Calculated properties

Crystal; Space group; Case; Functional; Remark; Electron affinity (EA) [eV]; experiment
6H-ZnS; P63mc; (10-10) surface, 7.7 Å film; DFT (PBEsol); -; 4.14; ZnS (cubic, F-43m): electron affinity 3.9 eV (298 K)
δ-zinc chloride; -; (010) slab, 7.8 Å thin film; DFT (PBEsol); -; 3.81; -
beta-antimony trioxide; -; (001) slab, 5.4 Å thin film; DFT (PBE); -; 5.15; -
tetragonal Ge2Si; I-4m2; (100) slab, 8.0 Å slab, dangling bonds saturated with H; SCAN; -; 3.29; -
rhombohedral indium sulfide (In2S3); R-3m; two-dimensional structure, 1-layer-thick film; r2SCAN+D3(BJ); -; 5.75; -
beta-GaAlO3; -; (100) slab, 17.9 Å thin film; HSE06@PBE; -; 3.63; -
monoclinic ordered In0.25Ga0.25Al0.5P; Cm; (010) slab, 7.9 Å thin film; HSE06@PBE; -; 3.92; -
tetragonal sodium thioarsenate (Na3AsS4); P-421c; (001) slab, 7.2 Å thin film; rev-vdW-DF2; -; 4.32; -
CsKBr2; -; (11-20) film, about 7 Å thick, with Tl for the outermost Cs; DFT (r2SCAN); -; 2.10; -
KNbS2; P63/mmc; (11-20) surface, 6.8 Å film; HSE06@PBE; doubtful: the step to a band edge, which was taken from another method's bands, may not hold here; 2.10; -
4H-silicon carbide; P63mc; (10-10) slab, 8.0 Å slab, dangling bonds saturated with H; PBEsol+D3; -; 2.40; -
monoclinic Hg2P3Cl; C2/c; (001) slab, 3.7 Å thin film; DFT (PBEsol); -; 3.45; -
trigonal ordered Ga0.75Al0.25As; P3m1; (11-20) slab, 8.0 Å thin film; DFT (PBEsol); -; 3.92; -
hexagonal indium monotelluride (InTe); P63/mmc; two-dimensional structure, 2L; PBEsol+D3; -; 3.92; -
monoclinic Cd2As3I; C2/c; (001) slab, 7.8 Å thin film; revPBE; -; 4.23; -
monoclinic ordered W0.5Mo0.5S2; Pm; two-dimensional structure, 1-layer-thick film; HSE06@PBE; -; 3.62; -
Mg2AsCl; R3m; (11-20) surface, 6.5 Å film; DFT (PBEsol); -; 3.99; -
rutile GeO2; P42/mnm; (101) surface, 7.3 Å film; DFT (PBE); -; 4.84; -
rhombohedral GeBiSbTe4; R3m; two-dimensional structure, 1-layer-thick film; optB88-vdW; doubtful; 4.88; -
chalcopyrite-type zinc germanium phosphide; -; (110) slab, 5.8 Å thin film; DFT (PBE); -; 5.09; ZnGeP2 (I-42d): electron affinity 3.58 eV
YAlO3; R-3c; (11-20) surface, 7.9 Å film; DFT (r2SCAN); -; 2.09; -
coloradoite (mercury telluride); -; (110) slab, 6.9 Å thin film; DFT (PBE); -; 4.04; HgTe (F-43m): electron affinity 5.5 eV
tolbachite (copper(II) chloride); -; two-dimensional structure, 4L; PBE0; -; 5.22; -
wurtzite GaP; P63mc; (11-20) surface, 3.8 Å film; DFT (PBEsol); -; 3.89; GaP (F-43m): electron affinity 3.7 eV
orthorhombic BiSbS2I2; Pmc21; two-dimensional structure, 2L; PBE+D3(BJ); -; 4.56; -
1T-HfS2; P-3m1; sheet, 1 layer; vdW-DF2; -; 5.34; -
trigonal YScInN3; P3m1; (11-20) slab, 6.7 Å thin film; DFT (r2SCAN); -; 2.66; -
hexagonal gallium(II) sulfide (GaS); P63mc; two-dimensional structure, 2L; HSE06@PBE; -; 3.56; -
orthorhombic SnSi2Ge3; Imm2; (010) slab, 12.1 Å slab, dangling bonds saturated with H; DFT (PBEsol); -; 3.61; -
Ga2AlP2As; I-4m2; (100) surface, 5.9 Å film; HSE06@PBE; -; 4.81; -
rock-salt lithium chloride; Fm-3m; (110) slab, 20.0 Å thin film; PBE+D3(BJ); -; 1.58; -
w-boron nitride; P63mc; (11-20) slab, 5.1 Å thin film; HSE06@PBE; -; 2.04; BN (cubic, F-43m): electron affinity -0.3 eV